Calculations on an interstitial Cl atom in Rh in Fm-3m (energetically preferred site, Cl with 6 neighboring Rh, referenced to Cl2 gas) with DFT-r2SCAN (remark: not checked against measurements; the small cell strains the interstitial, raising its energy) yield a solution energy E_sol excluding zero-point energy of 5.27 eV and a heat of solution with zero-point correction of 5.33 eV.
With RPBE on r2SCAN geometries, we obtain for Mg substituting for Al in Al3Ti in I4/mmm (lowest-energy inequivalent site, rich limits bounded by the elemental phases or spontaneous vacancy formation, competing compounds not considered) (remark: not checked against measurements) an E_sol(Mg), Ti-rich, μ_Mg = E_bulk(Mg) of 0.44 eV and an E_sol(Mg), Al-rich, μ_Mg = E_bulk(Mg) of 0.96 eV.
Calculations on Ag substituting for Zr in NZr in Fm-3m (chemical-potential range limited by precipitation of the pure elements or by vacancies forming spontaneously, without other compounds as competing phases) with PBEsol on r2SCAN geometries (remark: not checked against measurements) yield an E_sol(Ag), Zr-rich, μ_Ag = E_bulk(Ag) of 4.86 eV and an E_sol(Ag), N-rich, μ_Ag = E_bulk(Ag) of 1.88 eV.
Calculations on interstitially incorporated Y in amorphous Si4O5N2 (q = +1 e, Fermi level in mid-gap, arithmetic mean over the global-minimum sites of the cells) with DFT-r2SCAN (remark: not checked against measurements; a learned potential made the glass) yield a solution energy referenced to bulk Y of -2.13 eV and a dissolution energy with respect to a free Y atom of -6.24 eV.
With r2SCAN+rVV10 on rescaled r2SCAN geometries, we obtain for S bound to the Al vacancy in Al3Sc in Pm-3m (S with 8 Al and 4 Sc neighbors, incl. Al vacancy formation, μ_S from H2S with H2 as product, μ_Al from pure Al) (remark: not checked against measurements) a solution energy E_sol excluding zero-point energy of 0.69 eV and a ZPE-corrected solution energy (ZPE from r2SCAN) of 0.59 eV.
Calculations on interstitially incorporated Cu in amorphous Y2Si2O7 (in the 0 charge state, mean over the most stable site of each cell) with PBEsol on r2SCAN geometries (remark: not checked against measurements; a learned potential made the glass) yield a solution energy referenced to bulk Cu of 2.83 eV and a dissolution energy with respect to a free Cu atom of -1.25 eV.
Calculations on one He atom in a-SiBCN containing 8 at.% H (Si28B24N54C8H10 cell) (lowest-energy solute site in one amorphous cell, centred 3.25 Å from the nearest atom of the solute-free host, minimum solute–host separation r(He–N) = 3.25 Å) with r2SCAN on r2SCAN+rVV10 geometries (remark: not checked against measurements; the glass is a bond-switching model) yield an energy of solution from the gas phase (negative if energetically favourable) of 0.00 eV.
Calculations on Zn on Si's site in TaSi2 in P6222 (rich limits set by the pure elements or spontaneous vacancies, ignoring other compounds) with DFT-r2SCAN (remark: not checked against measurements) yield an E_sol(Zn), Ta-rich, μ_Zn = E_bulk(Zn) of -0.07 eV and an E_sol(Zn), Si-rich, μ_Zn = E_bulk(Zn) of 0.62 eV.
Calculations on interstitially incorporated Na in amorphous Si4O5N2 (in the 0 charge state, mean over the most stable site of each cell) with DD-PBE0 on r2SCAN geometries (remark: not checked against measurements; a learned potential made the glass; charge or spin leaves the guest in some cells) yield a dissolution energy with respect to a free Na atom of -1.86 eV.
Calculations on O bound to the Ti vacancy in Si3Ti5 in P63/mcm (the lowest of the inequivalent Ti sites, O next to 5 Ti, including the vacancy's formation, O taken from H2O with release of H2, removed Ti referred to the pure element) with RPBE on rescaled r2SCAN geometries (remark: not checked against measurements; a site further from the vacancy may bind it more) yield a solution energy E_sol excluding zero-point energy of 0.71 eV and a ZPE-corrected solution energy (ZPE from r2SCAN) of 0.49 eV.
Calculations on one CO2 molecule in a-Si:H with 10 at.% H (H12Si108 model) (lowest-energy solute site in one amorphous cell, centred 2.11 Å from the nearest atom of the solute-free host, minimum solute–host separation r(O–H) = 2.26 Å) with rev-vdW-DF2 on r2SCAN+rVV10 geometries (remark: not checked against measurements; a learned potential made the glass; for the intact gas, which may also react with the glass) yield an energy of solution from the gas phase (negative if energetically favourable) of 0.18 eV.
Calculations on interstitial Cu in TiTaN2 in I41/amd (an ordered alloy) with PBEsol on r2SCAN geometries (remark: not checked against measurements) yield a solution energy of Cu relative to bulk Cu of 7.65 eV.
With r2SCAN+rVV10 on rescaled r2SCAN geometries, we obtain for Cl bound to the Sc vacancy in AlSc in Pm-3m (Cl coordinated by 1 Al and 4 Sc, one Al displaced from its own site onto the Sc sublattice, vacancy formation energy included, Cl referenced to Cl2 gas and removed Sc to elemental Sc) (remark: not checked against measurements) a solution energy E_sol excluding zero-point energy of 0.91 eV and a ZPE-corrected solution energy (ZPE from r2SCAN) of 0.94 eV.
With r2SCAN+rVV10 on r2SCAN geometries, we obtain for Cu_i in CDO (SiCOH), CH3/Si = 2/3 (q = +1 e, Fermi level in mid-gap, arithmetic mean over the global-minimum sites of the cells) (remark: not checked against measurements; the glass is a bond-switching model) a solution energy referenced to bulk Cu of 2.14 eV and a dissolution energy with respect to a free Cu atom of -1.99 eV.
Calculations on one extra Mg atom in organosilicate glass (SiCOH) with a 1:1 methyl:Si ratio (q = +1 e, Fermi level in mid-gap, arithmetic mean over the global-minimum sites of the cells) with r2SCAN+rVV10 on r2SCAN geometries (remark: not checked against measurements; the glass is a bond-switching model) yield a solution energy referenced to bulk Mg of 0.85 eV and a dissolution energy with respect to a free Mg atom of -0.97 eV.
With DFT-r2SCAN, we obtain for an interstitial Si atom in CNTi2 in I41/amd (alloy with ordered site occupancies) (remark: not checked against measurements) a solution energy of Si relative to bulk Si of 7.09 eV.
With PBE0-D3(BJ) on r2SCAN+rVV10 geometries, we obtain for one H2O molecule in amorphous TiO2 (at one cell's lowest site, centred 2.31 Å from the nearest atom of the undisturbed glass, closest contact H to O 1.58 Å) (remark: not checked against measurements; a learned potential made the glass; for the intact gas, which may also react with the glass) an energy of solution from the gas phase (negative if energetically favourable) of -0.74 eV.
With PBEsol on rescaled r2SCAN geometries, we obtain for C bound to a monovacancy in V in Im-3m (C adjacent to 6 V, including the cost of creating the vacancy, diamond as the carbon source) (remark: not checked against measurements; run without spin, though r2SCAN would give the crystal moments) a solution energy E_sol excluding zero-point energy of 1.15 eV.
Calculations on interstitially incorporated Rh in amorphous Ru80P20 (initially placed in the largest voids and relaxed, averaged over sites) with DFT-r2SCAN (remark: not checked against measurements; a learned potential made the glass) yield a solution energy referenced to bulk Rh of 0.50 eV.
With PBEsol on rescaled r2SCAN geometries, we obtain for interstitial C in Ir in Fm-3m (most stable site, C next to 6 Ir, C taken from CH4 with release of H2) (remark: the same calculation in r2SCAN missed its lab check on heats of solution) a solution energy E_sol excluding zero-point energy of 4.02 eV and a ZPE-corrected solution energy (ZPE from r2SCAN) of 3.48 eV.
Calculations on F bound to the Al vacancy in Al3Ru2 in I4/mmm (energetically preferred Al site, 4 Al and 1 Ru around F, vacancy creation energy counted, F supplied by HF giving off H2, removed Al transferred to its elemental reservoir) with r2SCAN+rVV10 on rescaled r2SCAN geometries (remark: not checked against measurements) yield a solution energy E_sol excluding zero-point energy of 4.03 eV and a ZPE-corrected solution energy (ZPE from r2SCAN) of 3.95 eV.
With RPBE on rescaled r2SCAN geometries, we obtain for O bound to the N vacancy in AlN2Ti in I41/amd (O next to 3 Al and 3 Ti, including the vacancy's formation, O taken from H2O with release of H2, removed N referred to the pure element) (remark: not checked against measurements) a solution energy E_sol excluding zero-point energy of 0.60 eV and a ZPE-corrected solution energy (ZPE from r2SCAN) of 0.39 eV.
With rev-vdW-DF2 on r2SCAN+rVV10 geometries, we obtain for one CO molecule in organosilicate glass (SiCOH) with CH3/Si = 2/3 (Si27C18O45H54 model) (lowest-energy solute site in one amorphous cell, centred 2.99 Å from the nearest atom of the solute-free host, minimum solute–host separation r(C–H) = 2.83 Å) (remark: not checked against measurements; the glass is a bond-switching model) an energy of solution from the gas phase (negative if energetically favourable) of -0.28 eV.
With PBEsol on r2SCAN geometries, we obtain for an extra Hf atom in amorphous TiN (relaxed from the largest voids, mean over sites) (remark: not checked against measurements; a learned potential made the glass; the glass settled further at some sites) a solution energy referenced to bulk Hf of -1.23 eV.
With RPBE on r2SCAN geometries, we obtain for interstitially incorporated Ge in amorphous TaN (initially placed in the largest voids and relaxed, averaged over sites) (remark: not checked against measurements; a learned potential made the glass; the glass settled further at some sites) a solution energy referenced to bulk Ge of 1.42 eV.
Calculations on B bound to a monovacancy in Co in P63/mmc (ferromagnetic, B next to 12 Co, including the vacancy's formation, B taken from α-rhombohedral B) with RPBE (remark: not checked against measurements) yield a solution energy E_sol excluding zero-point energy of 0.99 eV.
Calculations on interstitially incorporated Ni in amorphous CaMgSi2O6 (q = -1 e, Fermi level in mid-gap, arithmetic mean over the global-minimum sites of the cells) with DFT-r2SCAN (remark: not checked against measurements; a learned potential made the glass) yield a solution energy referenced to bulk Ni of 3.68 eV and a dissolution energy with respect to a free Ni atom of -0.91 eV.
Calculations on Pt substituting for N in HfN in Fm-3m with DFT-r2SCAN (remark: not checked against measurements) yield a heat of solution of platinum (references: bulk Pt, N2) of 6.16 eV.
With RPBE on r2SCAN geometries, we obtain for Na substituting for Mo in MoSi2 in I4/mmm (remark: not checked against measurements; may not be converged with the cell's size) an E_sol(Na), μ_Na = E_bulk(Na), μ_Mo = E_bulk(Mo) of 4.74 eV.
Calculations on one H2 molecule in non-crystalline SiO2 with 1 mol of OH per 6 mol of Si (simulation cell Si36O75H6) (lowest-energy solute site in one amorphous cell, centred 3.18 Å from the nearest atom of the solute-free host, minimum solute–host separation r(H–O) = 2.96 Å) with r2SCAN+rVV10 (remark: not checked against measurements; the glass is a bond-switching model) yield an energy of solution from the gas phase (negative if energetically favourable) of -0.14 eV and a ZPE correction to E_sol of 0.05 eV.
With r2SCAN on r2SCAN+rVV10 geometries, we obtain for one CH4 molecule in amorphous SiOCN with 11% H (modelled as Si40O40N18C10H14) (at one cell's lowest site, centred 2.6 Å from the nearest atom of the undisturbed glass, closest contact H to H 2.35 Å) (remark: not checked against measurements; the glass is a bond-switching model) an energy of solution from the gas phase (negative if energetically favourable) of -0.11 eV.
Calculations on one Ar atom in GeS2 glass (lowest-energy solute site in one amorphous cell, centred 3.25 Å from the nearest atom of the solute-free host, minimum solute–host separation r(Ar–Ge) = 3.40 Å) with r2SCAN on r2SCAN+rVV10 geometries (remark: not checked against measurements; a learned potential made the glass) yield an energy of solution from the gas phase (negative if energetically favourable) of 0.03 eV.